Calculated properties

crystal	space group	functional	formation enthalpy [eV per atom]	observed
NiTe3	P-3m1	r²SCAN+rVV10	-0.13	-
BaRh2Sb2	Pnma	r²SCAN+rVV10	-0.81	-
HfLi2MgN4Zr	R3m	r²SCAN	-1.46	-
BrO9Pb2Sb3	P-3	r²SCAN+rVV10	-1.52	-
BeHfTe	Cmcm	r²SCAN+rVV10	-0.66	-
Li2PbHgTe4	I-42m	r²SCANh	-0.55	-
As7CsCu4O32SSr7	Pm	r²SCAN+U	-2.06	-
GaO6SbSn	P42nm	HSE06	-1.66	-
AlLiRe2	F-43m	r²SCAN	-0.22	-
PtTe5Y6	P-3m1	r²SCAN+D4	-1.51	-
Au5K	P6/mmm	r²SCAN	-0.25	-
cubic lanthana	Ia-3	r²SCAN	-3.68	La2O3 (A-type (hexagonal), P-3m1): formation enthalpy = -1793 kJ/mol (298.15 K, combustion calorimetry)
O12VW6	R-3	r²SCAN	-2.05	-
C2F33N2OP5	Cm	r²SCAN+rVV10	-2.43	-
Hf2Pd4Pt9	Cmmm	r²SCAN	-0.60	-
zinc diphosphide (ZnP2)	Pna21	r²SCAN	-0.33	ZnP2 (phase not stated): formation enthalpy = -0.3513 eV/atom (298 K)
TiAs2O5	Pbcn	HSE06	-1.88	-
GaNb3O9	Pmc21	HSE06	-2.51	-
Ca2LaO6Ta	Pc	HSE06	-3.26	-
Ba3Nb2O9V	P63mc	r²SCAN	-3.12	-
Pb4Zr5	P63/mcm	r²SCAN	-0.39	-
BaPdPt2	R-3m	r²SCAN	-0.69	-
CsPd4S2	Cmmm	r²SCAN	-0.53	-
C2Lu3	C2/m	r²SCAN	-0.48	-
LiN4Ta2Ti	P-3m1	r²SCAN	-1.36	-
Ca2CoMnO10Si2	P-1	r²SCAN	-2.60	-
C14O3Sr3	P-6	r²SCAN+rVV10	-0.86	-
HfMnTe	P4/nmm	r²SCAN	-0.45	-
Al8C7Zr	R-3m	r²SCAN+rVV10	-0.32	-
CuKSSe3TiZn	P1	r²SCAN	-1.08	-
Ge15PoSb32Zn16	P-4	HSEsol	-0.02	-
Li3Ca9Nd3Mg34Zn9	R3m	r²SCAN	-0.13	-